First-principles data

Q: What does r2SCAN molecular dynamics give for one impact of a neutral 50 eV Ar atom on clean m-HfO2(-111) (30° off-normal incidence, trajectory 0.55 Å from Hf 1.2 Å beneath the top and 1.68 Å from O 0.6 Å beneath the top, 0 K substrate, depths referenced to the uppermost host atom, positive downward, negative above it) (remark: one trajectory, not a mean)?
A: The potential energy gained by the system at time 24.9 fs is 29.35 eV, the potential energy gained by the system at time 31.4 fs is 6.02 eV, the potential energy gained by the system at time 37.6 fs is 7.28 eV, the potential energy gained by the system at time 43.7 fs is 9.45 eV, the potential energy gained by the system at time 55.8 fs is 11.41 eV and the potential energy gained by the system at time 61.8 fs is 11.79 eV.